## La$_5$PSe$_4$ (No. 139)
DFT (PBEsol) results
average DOS within approximately ±0.4 eV of the Fermi level: 0.526 states/eV per atom

## Mg$_2$Sc$_6$CO (No. 225), neutral O vacancy, 40-atom cell
r2SCAN meta-GGA results
average outward breathing displacement of the defect's nearest neighbours: 0.048 angstrom
max. displacement of host atoms: 0.048 angstrom

## (100)-oriented UIr$_2$Ge$_2$ surface (No. 129), 8.3 Å film
PET-OMat-S (machine-learned potential) results
remark: not the ground state
γ$_{surf}$: 1.17 J/m²

## InGa6P2As5 (Cm), neutral Ga vacancy (site 1 of 6), 28-atom cell, from the pure elements
mBEEF results
remark: doubtful: it includes the strain energy of another functional's geometry
formation energy E$_f$: 4.04 eV

## (001)-oriented Ca$_2$MgS$_3$ surface (No. 71), 11.6 Å film
HISS results
E$_{vac}$ − E$_{VBM}$: 5.14 eV

## (110)-oriented B$_2$PAs surface (No. 122), 6.6 Å film
r2SCAN meta-GGA results
E$_{vac}$ − E$_{VBM}$: 5.74 eV

## (001)-oriented pyrite-type GeN$_2$ surface, 11.7 Å film
r2SCAN meta-GGA results
calculated minimum vertical band gap: 2.106 eV

## HfTiS$_2$Se$_2$ (No. 6)
rVV10 results
calculated bandgap energy: 0.00 eV

## BaAgCuSb$_2$ (No. 129), neutral Sb vacancy (4-fold site), 30-atom cell
r2SCAN meta-GGA results
average DOS within approximately ±0.4 eV of the Fermi level: 0.319 states/eV per atom

## (110)-oriented InSnI$_3$ surface (No. 12), 8.6 Å film
DFT (PBEsol) results
E$_{vac}$ − E$_{VBM}$: 5.39 eV

## NiAg$_3$In$_6$ (No. 156), neutral Ag vacancy (site 3 of 3), 30-atom cell
r2SCAN meta-GGA results
average DOS within approximately ±0.4 eV of the Fermi level: 0.340 states/eV per atom

## (010)-oriented BaSiTe$_3$ surface (No. 2), 7.7 Å film
DFT-LDA results
remark: doubtful: it includes the strain energy of another functional's geometry
γ$_{surf}$: 0.28 J/m²